DFT results

Crystal  Case  Method  Remark  Result
SiH3I adsorbed on Si-terminated Mo3Si(110)  -  r²SCAN+rVV10//rev-vdW-DF2  the same calculation in rev-vdW-DF2 missed its lab check; some starts fell apart, so it may be short-lived  adsorption energy (negative values indicate binding) -1.84 eV; formation energy relative to SiH4(g), HI(g) and H2(g) -2.53 eV
methylated silica glass (SiCOH) with three Si atoms per methyl group (simulation cell Si30C10O55H30)  one H2 molecule, static structure, most stable location in one simulation box, center-to-nearest-atom distance in undisturbed glass: 2.82 Å, shortest H···H contact: 2.76 Å  r²SCAN+rVV10  the glass is a bond-switching model  atoms-in-molecules (AIM) net molecular charge 0.00 e; molecular bond distance d_mol 0.746 Å; maximum atomic displacement of the glass 0.05 Å; strain energy of the glass network 0.00 eV
isolated system of one neutral carbon atom and one neutral hafnium atom  lowest-energy electronic solution found, classical scattering integral over the repulsive part of the pair potential, energy as ECM  scalar-relativistic PBE0  not checked against measurements  MTCS at 100 eV 2.55 Å²; MTCS at 300 eV 1.55 Å²; MTCS at 1000 eV 0.774 Å²; MTCS at 3000 eV 0.362 Å²
single F-for-O substitution in an amorphous oxide with cation composition In:Ga:Zn = 3:1:1  O site originally coordinated by Ga (2.00 Å) and three In (2.19, 2.32, 2.34 Å), EF at the CBM, referenced to ½F2 and ½O2  DFT-r2SCAN  a learned potential made the glass; not checked against measurements; one site in one model  formation energy in charge state +1 -1.35 eV
β-Si3N4(0001) with 6.0 Si-H and 6.0 NH per nm²  O atom (in OH; bonded to H, and to Si of the surface; donating an H bond to N) of reacted atomic O (turned into OH (with H from the slab, on Si)), coverage 0.67 per nm²  r²SCAN on r²SCAN+rVV10 geometries  other products may be lower  Bader charge on O in the ground state -1.48 e; Bader charge on O in the core-hole state, including the charge of the hole -0.88 e; increase in the adsorbate's Bader electron population with the core hole (an overestimate of the charge transfer) 0.24
face-centred cubic copper (100) surface carrying one aluminum adatom per surface cell  periodic surface cell of 102 Å²  DFT-r2SCAN  -  mean Cu-Al bond length at the interface with the substrate, added-atom bonds only 2.42 Å
SiO2 (amorphous, OH coverage 4.1 nm⁻²)  reaction O-H* + SiH3Me → O-SiH2Me* + H2 (first ligand exchange), in-plane supercell area of 1.45 nm²  transition-state theory on rev-vdW-DF2//r²SCAN+rVV10  r2SCAN+rVV10 missed its lab check on barriers; one patch of a glass that a learned potential made  base-10 logarithm of the forward reaction rate constant (s⁻¹) from the adsorbed complex at 300 °C -0.6; base-10 logarithm of the forward reaction rate constant (s⁻¹) from the adsorbed complex at 400 °C 1.1
wurtzite-phase Al0.67Sc0.33N in which arsenic occupies 4.17% of the anion positions  zero pressure, one Al32Sc16N46As2 SQS  DFT-PBEsol  -  piezoelectrically stiffened longitudinal sound velocity along the c axis 8.60 km/s